At the r2SCAN meta-GGA level, CaRhIn2 in Cmcm shows a spectral bandwidth of optical hyperbolicity of 0.00 eV, a CIELAB chroma of 5, a lightness index L* of 76, a CIE a* of 3, a CIELAB b* of 4 and a minimum plasma frequency over polarization directions of 3.40 eV.
At the r2SCAN meta-GGA level, 1T-titanium(IV) telluride shows a spectral bandwidth of optical hyperbolicity of 0.09 eV, a CIELAB chroma of 4, a lightness index L* of 64, a CIE a* of -2, a CIELAB b* of -4 and a minimum plasma frequency over polarization directions of 0.78 eV.
At the r2SCAN meta-GGA level, YCo2B2 in I4/mmm shows a spectral bandwidth of optical hyperbolicity of 0.00 eV, a CIELAB chroma of 9, a lightness index L* of 74, a CIE a* of 2, a CIELAB b* of 9 and a minimum plasma frequency over polarization directions of 3.92 eV.
At the r2SCAN meta-GGA level, CaCu3Zn2 in Cmmm shows a spectral bandwidth of optical hyperbolicity of 0.00 eV, a CIELAB chroma of 18, a lightness index L* of 91, a CIE a* of -1, a CIELAB b* of 18 and a minimum plasma frequency over polarization directions of 6.27 eV.
At the r2SCAN meta-GGA level, Mg2Ga2Al in I4/mmm shows a spectral bandwidth of optical hyperbolicity of 0.00 eV, a CIELAB chroma of 0.00, a lightness index L* of 95, a CIE a* of 0.00, a CIELAB b* of 0.00 and a minimum plasma frequency over polarization directions of 5.61 eV.
At the r2SCAN+rVV10 level, KMg2InP in P4/nmm shows a spectral bandwidth of optical hyperbolicity of 0.57 eV, a CIELAB chroma of 1, a lightness index L* of 73, a CIE a* of -1, a CIELAB b* of 0.00 and a minimum plasma frequency over polarization directions of 0.58 eV.
At the r2SCAN meta-GGA level, Lu3Ir2Ge3 in Cmcm shows a spectral bandwidth of optical hyperbolicity of 0.00 eV, a CIELAB chroma of 6, a lightness index L* of 71, a CIE a* of 6, a CIELAB b* of 1 and a minimum plasma frequency over polarization directions of 2.45 eV.
At the r2SCAN meta-GGA level, AlTi4N5 in I4/mmm shows a spectral bandwidth of optical hyperbolicity of 0.09 eV, a CIELAB chroma of 54, a lightness index L* of 83, a CIE a* of -2, a CIELAB b* of 54 and a minimum plasma frequency over polarization directions of 3.37 eV.
According to r2SCAN meta-GGA, Li2Sn3 in P4/mmm has a spectral bandwidth of optical hyperbolicity of 0.00 eV, a CIELAB chroma of 2, a lightness index L* of 93, a CIE a* of -2, a CIELAB b* of -1 and a minimum plasma frequency over polarization directions of 6.14 eV.
At the r2SCAN+rVV10 level, ZrBi in Cmcm shows a spectral bandwidth of optical hyperbolicity of 0.00 eV, a CIELAB chroma of 3, a lightness index L* of 76, a CIE a* of 0.00, a CIELAB b* of 3 and a minimum plasma frequency over polarization directions of 1.91 eV.
At the r2SCAN meta-GGA level, CaPdCd2 in Cmcm shows a spectral bandwidth of optical hyperbolicity of 0.00 eV, a CIELAB chroma of 18, a lightness index L* of 87, a CIE a* of -1, a CIELAB b* of 18 and a minimum plasma frequency over polarization directions of 4.22 eV.
According to r2SCAN meta-GGA, Pd2Sb in P63/mmc has a spectral bandwidth of optical hyperbolicity of 0.00 eV, a CIELAB chroma of 7, a lightness index L* of 78, a CIE a* of -1, a CIELAB b* of 7 and a minimum plasma frequency over polarization directions of 5.13 eV.
At the r2SCAN meta-GGA level, ZrSnTe in P4/nmm shows a spectral bandwidth of optical hyperbolicity of 0.41 eV, a CIELAB chroma of 1, a lightness index L* of 75, a CIE a* of 1, a CIELAB b* of 0.00 and a minimum plasma frequency over polarization directions of 0.81 eV.
According to r2SCAN meta-GGA, ScNbB4 in P6/mmm has a spectral bandwidth of optical hyperbolicity of 0.00 eV, a CIELAB chroma of 3, a lightness index L* of 78, a CIE a* of 0.00, a CIELAB b* of 3 and a minimum plasma frequency over polarization directions of 3.63 eV.
At the r2SCAN+rVV10 level, AgGe2SbTe4 in Cmmm shows a spectral bandwidth of optical hyperbolicity of 0.00 eV, a CIELAB chroma of 3, a lightness index L* of 90, a CIE a* of -1, a CIELAB b* of -3 and a flat-surface solar absorptance of 27 %.
At the r2SCAN meta-GGA level, ZrNiAl in P-62m shows a spectral bandwidth of optical hyperbolicity of 0.29 eV, a CIELAB chroma of 3, a lightness index L* of 80, a CIE a* of -2, a CIELAB b* of 2 and a minimum plasma frequency over polarization directions of 1.14 eV.
According to r2SCAN+rVV10, LuYTe6 in Amm2 has a spectral bandwidth of optical hyperbolicity of 1.96 eV, a CIELAB chroma of 26, a lightness index L* of 75, a CIE a* of 13, a CIELAB b* of 22 and a minimum plasma frequency over polarization directions of 0.62 eV.
At the r2SCAN meta-GGA level, Li2Mg6Si3 in Immm shows a spectral bandwidth of optical hyperbolicity of 0.00 eV, a CIELAB chroma of 10, a lightness index L* of 75, a CIE a* of -1, a CIELAB b* of -10 and a minimum plasma frequency over polarization directions of 4.67 eV.
According to r2SCAN meta-GGA, Mg2NiPtSn2 in P-4m2 has a spectral bandwidth of optical hyperbolicity of 0.00 eV, a CIELAB chroma of 11, a lightness index L* of 79, a CIE a* of 1, a CIELAB b* of 11 and a minimum plasma frequency over polarization directions of 6.00 eV.
According to r2SCAN meta-GGA, CaGaSn in Pnma has a spectral bandwidth of optical hyperbolicity of 0.00 eV, a CIELAB chroma of 4, a lightness index L* of 79, a CIE a* of -1, a CIELAB b* of -4 and a minimum plasma frequency over polarization directions of 3.00 eV.
According to r2SCAN meta-GGA, MgTiPd2 in Fm-3m has a spectral bandwidth of optical hyperbolicity of 0.00 eV, a CIELAB chroma of 4, a lightness index L* of 75, a CIE a* of -4, a CIELAB b* of 0.00 and a minimum plasma frequency over polarization directions of 4.91 eV.
According to r2SCAN meta-GGA, Ni2InSn3 in Fmm2 has a spectral bandwidth of optical hyperbolicity of 0.00 eV, a CIELAB chroma of 4, a lightness index L* of 81, a CIE a* of 4, a CIELAB b* of 1 and a minimum plasma frequency over polarization directions of 5.12 eV.
According to r2SCAN meta-GGA, Y6Se5 in C2/m has a spectral bandwidth of optical hyperbolicity of 0.00 eV, a CIELAB chroma of 21, a lightness index L* of 80, a CIE a* of 2, a CIELAB b* of 21 and a minimum plasma frequency over polarization directions of 2.53 eV.
According to r2SCAN meta-GGA, L12 yttrium trialuminide in Pm-3m has a spectral bandwidth of optical hyperbolicity of 0.00 eV, a CIELAB chroma of 4, a lightness index L* of 83, a CIE a* of -2, a CIELAB b* of -4 and a minimum plasma frequency over polarization directions of 5.95 eV.